DFT results

BAlAsBi in R3m, #160, (11-20) surface plane, 7.9 Å slab | PBE+D4 | ionization potential (IP): 4.62 eV
CdZnO2 in R3m, (11-20) surface, 6.9 Å film | DFT (PBEsol) | ionization potential (IP): 5.88 eV
boron nitride (BN) in P-6m2, #187, sheet, 3-layer stack | HSE06@PBE | ionization potential (IP): 6.60 eV
corundum-type In2O3 in R-3c, (0001) surface, 7.3 Å film | r2SCAN meta-GGA | ionization potential (IP): 6.73 eV; vs observed: In2O3 (Ia-3): ionisation energy 8.15 eV
low quartz (silicon(IV) oxide), (0001) surface plane, 5.5 Å slab | RPBE+D3 | ionization potential (IP): 8.18 eV; vs observed: SiO2 (amorphous): ionisation energy 9.4 eV
ordered Ge0.5Si0.5O2 in I4_1md, #109, (110) surface plane, 8.6 Å slab | PBE+D3 | ionization potential (IP): 8.47 eV
ordered Cd0.5Zn0.5S in P3m1, #156, (11-20) surface plane, 5.9 Å slab | PBE+D3(BJ) | ionization potential (IP): 6.08 eV
NaNbO3 in R3c, (11-20) surface, 11.0 Å film | DFT (PBEsol) | ionization potential (IP): 6.53 eV